Within r2SCAN, a lithium substitutional on gallium (Li_{Ga}) in wurtzite GaN (uncharged, 2 unpaired e⁻) is found to have a nearest-neighbor Li–N distance of 1.99 Å, a d(Li–N) for the 2nd closest N atom of 2.00 Å and a d(Li–N) for the 3rd–4th nearest N atoms of 2.13 Å.